GeBi₂Te₄ (R-3m, no. 166) (-1.5% uniaxial deformation along [1-100]) was studied in r2SCAN+rVV10, where its strain energy per atom equals 1.377 meV/atom and its axial stress under uniaxial loading (tensile positive) equals -0.889 GPa.
Al₂GaAs₂Sb (I-4m2, no. 119) (+1.5% uniaxial deformation along [100]) was studied in DFT-r2SCAN, where its strain energy per atom equals 1.762 meV/atom and its axial stress under uniaxial loading (tensile positive) equals 1.525 GPa.
Within MACE-MPA-0+D3(BJ) (machine-learned potential), PtN₂O₂ (R-3m, no. 166) (ε_biax = +4.5% in the (0001) plane) (remark: doubtful: it relaxed to a cell whose proportions differ from the given one's by over 8%) is found to have a strain energy per atom of 38.78 meV/atom and a half-trace of the in-plane stress tensor (compression negative) of 8.050 GPa.
Within PET-OMat-S (machine-learned potential), Ga₂AgLiTe₄ (I-4, no. 82) (+2.4% uniaxial deformation along [110]) is found to have a strain energy per atom of 2.058 meV/atom and an axial stress under uniaxial loading (tensile positive) of 0.840 GPa.
Within PET-OMat-S (machine-learned potential), D03 AlCu₃ (-1.5% uniaxial deformation along [111]) is found to have a strain energy per atom of 2.307 meV/atom and an axial stress under uniaxial loading (tensile positive) of -4.050 GPa.
Within SevenNet-0 (machine-learned potential), Zn₄HgS₅ (I-4, no. 82) (ε_biax = -0.8% in the (001) plane) is found to have a strain energy per atom of 0.621 meV/atom and a half-trace of the in-plane stress tensor (compression negative) of -0.582 GPa.
SrBaTe₂ (P4/mmm, no. 123) (+1% uniaxial deformation along [001]) was studied in WC, where its strain energy per atom equals 1.121 meV/atom and its axial stress under uniaxial loading (tensile positive) equals 0.874 GPa.
CaSr₂BaO₄ (Cmmm, no. 65) (ε_biax = -1.6% in the (001) plane) was studied in DFT (LDA), where its strain energy per atom equals 5.430 meV/atom and its half-trace of the in-plane stress tensor (compression negative) equals -3.384 GPa.
Within DFT-r2SCAN, Sc2InAlN4 (R3m) (+0.75% biaxial strain in the (0001) plane) is found to have a strain energy per atom of 1.774 meV/atom and a half-trace of the in-plane stress tensor (compression negative) of 3.740 GPa.
SnSi₅C₆ (P3m1, no. 156) (ε_biax = -2.4% in the (0001) plane, all other strains zero) was studied in DFT-PBEsol, where its strain energy per atom equals 23.01 meV/atom and its half-trace of the in-plane stress tensor (compression negative) equals -14.31 GPa.
Within optB88-vdW, InGeSbSe4 (R3m) (+4.5% shear strain between [11-20] and [0001]) is found to have a strain energy per atom of 2.933 meV/atom and a shear stress σ_s of 0.790 GPa.
Within DFT-r2SCAN, RbK2H2F (I4/mmm) (+1.5% biaxial strain in the (001) plane, other dimensions held) is found to have a strain energy per atom of 1.512 meV/atom and a half-trace of the in-plane stress tensor (compression negative) of 0.691 GPa.
Within WC, AlSb (ε_biax = +0.8% in the (110) plane) is found to have a strain energy per atom of 1.306 meV/atom and a half-trace of the in-plane stress tensor (compression negative) of 0.869 GPa.
Within SevenNet-0 (machine-learned potential), Ba₄SeTe₃ (Cmmm, no. 65) (ε_biax = -0.8% in the (001) plane) is found to have a strain energy per atom of 0.350 meV/atom and a half-trace of the in-plane stress tensor (compression negative) of -0.179 GPa.
Within GFN1-xTB (tight binding), AlIn₂P₂As (I-4m2, no. 119) (ε_biax = +0.8% in the (001) plane) is found to have a strain energy per atom of 0.670 meV/atom and a half-trace of the in-plane stress tensor (compression negative) of 0.540 GPa.
Within rVV10, Bi₂SrO₄ (R-3m, no. 166) (+4.5% [11-20] uniaxial strain, lateral dimensions fixed) is found to have a strain energy per atom of 13.72 meV/atom and an axial stress under uniaxial loading (tensile positive) of 4.732 GPa.
Within r2SCAN+D3(BJ), GaCl (Cmcm, no. 63) (+0.8% uniaxial deformation along [001]) (remark: doubtful: it relaxed to a cell whose proportions differ from the given one's by over 8%) is found to have a strain energy per atom of 0.299 meV/atom and an axial stress under uniaxial loading (tensile positive) of 0.573 GPa.
Within SevenNet-0 (machine-learned potential), In3Al2P3Sb2 (R3m) (+0.75% shear strain between [11-20] and [0001]) is found to have a strain energy per atom of 0.075 meV/atom and a shear stress σ_s of 0.117 GPa.
Within DFT-r2SCAN, Al₂Ca₃Te₆ (R3, no. 146) (ε_biax = -3% in the (0001) plane, all other strains zero) is found to have a strain energy per atom of 13.20 meV/atom and a half-trace of the in-plane stress tensor (compression negative) of -1.977 GPa.
Cu2ZnCdV2O8 (C2/m) (+4.5% biaxial strain in the (001) plane, other dimensions held) was studied in DFT-PBEsol, where its strain energy per atom equals 33.38 meV/atom.
InCuSiS₄ (I-4, no. 82) (ε_biax = +1% in the (001) plane, all other strains zero) was studied in DFT-PBEsol, where its strain energy per atom equals 1.205 meV/atom and its half-trace of the in-plane stress tensor (compression negative) equals 0.895 GPa.
CoAsO₄ (C2/m, no. 12) (ε_biax = -2.4% in the (100) plane) was studied in r2SCAN+rVV10, where its strain energy per atom equals 21.15 meV/atom and its half-trace of the in-plane stress tensor (compression negative) equals -14.31 GPa.
Within SCAN, BaSiN₂ (I-42d, no. 122) (ε_biax = +2.4% in the (110) plane) is found to have a strain energy per atom of 7.552 meV/atom and a half-trace of the in-plane stress tensor (compression negative) of 3.502 GPa.
cubic CdS (F-43m, no. 216) (-1% uniaxial deformation along [001]) was studied in DFT-r2SCAN, where its strain energy per atom equals 0.202 meV/atom and its axial stress under uniaxial loading (tensile positive) equals -0.252 GPa.